DFT results

formula  space group  system  functional  remark  result
vanadium tribromide (VBr3)  -  atomically thin sheet  DFT-HSE06  -  electron affinity 4.91 eV
AgGaSSe  -  atomically thin sheet  PW91  -  N(E) within ~0.2 eV of EF 0.745 states/eV per atom
YLuB4C4  P4/m  -  DFT-r2SCAN  -  a 5.318 angstrom; lattice constant c 3.519 angstrom; volumetric mass density 5.925 g/cm3; avg. NN distance rNN 1.743 angstrom
BaCClNTe  P2_1/m, No. 11  -2.4% biaxial strain parallel to (100)  HSE06@PBE  -  calculated direct gap Eg,dir 3.332 eV
MnNiSSe  Pmc2_1, No. 26  +1% uniaxial strain parallel to [100]  RPBE  -  calculated electronic band gap 0.00 eV
CuIrW2  Pmm2, No. 25  -  DFT-PBE  -  ΔHf 0.02 eV/atom
O6SnSr2Ti  Fm-3m, No. 225  at a pressure of 5 GPa  DFT-PBE  doubtful  me* 3.19 m_0
Nb2P4TaW  R3m, No. 160  -  DFT-PBE  -  volumetric mass density 8.506 g/cm3; avg. NN distance rNN 2.470 angstrom; a 3.617 angstrom; lattice constant c 34.87 angstrom; mean P-site bond distance (CN = 6) 2.552 angstrom
Si3Sn5  P3m1, No. 156  -0.75% biaxial strain parallel to (0001)  LAK  -  N(E) within ~0.2 eV of EF 0.123 states/eV per atom
Sn4S5Se3  Pm  Pm order with 50% unlike pairs  MACE-MPA-0+D3(BJ) (machine-learned potential)  -  bulk elastic modulus 37 GPa
BaS6SrTi2  P-6m2, No. 187  -  DFT-PBE  -  N(E) within ~0.2 eV of EF 0.193 states/eV per atom
Ba2CuCl4I2  I4/mmm  -  DFT-PBEsol  -  ΔHf -1.67 eV/atom
W  Im-3m  -  DFT-r2SCAN  -  N(E) within ~0.2 eV of EF 0.392 states/eV per atom; average vF 8.544 10⁵ m/s
HfS4Zr  -  atomically thin sheet, uniaxial strain of +1.6% parallel to the shortest primitive vector  HSE06@PBE  -  electron affinity 4.82 eV
AgBiSeTe  R3m, No. 160  +2.4% biaxial strain parallel to (11-20)  revPBE+D3(BJ)  doubtful: the k-points may have missed a band edge, or a crossing of bands  me* 0.40 m_0
SbPbPCl  -  sheet  BLYP  doubtful  N(E) within ~0.2 eV of EF 0.316 states/eV per atom
Al4Sr  I4/mmm, No. 139  -3% uniaxial strain parallel to [001]  PET-MAD-S 1.6 (machine-learned potential)  -  strain energy per atom 5.509 meV per atom; uniaxial stress σ (positive in tension) -2.628 GPa
O4TiW  Cmmm, No. 65  +1.2% uniaxial strain parallel to [100]  DFT (LDA)  -  atomic volume 10.6 Å³ per atom
Co3NiSi8  C2/m, No. 12  -1.5% biaxial strain parallel to (100)  PET-OMat-S (machine-learned potential)  -  atomic volume 12.7 Å³ per atom
CCrNTi  P4/mmm, No. 123  -  MACE-MPA-0 (machine-learned potential)  -  polycrystalline shear modulus in the Voigt-Reuss-Hill approximation 150.0 GPa; polycrystalline Young's modulus (Hill) 376.0 GPa; c11 482.4 GPa; c12 180.7 GPa; c13 106.0 GPa; c33 534.4 GPa
Mg2CdZnO4  C2/m  -1% biaxial strain in the (100) plane  DFT-PBEsol  -  a 10.81 angstrom; cell parameter along the b axis 6.143 angstrom; lattice constant c 7.499 angstrom; volumetric mass density 5.812 g/cm3; avg. NN distance rNN 2.139 angstrom; shortest Mg nearest-neighbour distance 2.152 angstrom
GeSnI4  -  sheet, -1.5% biaxial strain in its plane  HSE06+D3(BJ)  -  ionization energy 6.21 eV
cubic perovskite lead metagermanate  -  +1% uniaxial strain parallel to [001]  DFT-HSE06  -  calculated direct gap Eg,dir 2.882 eV
Cu2GaInO4  P-3m1, No. 164  -  MS2  -  calculated electronic band gap 0.40 eV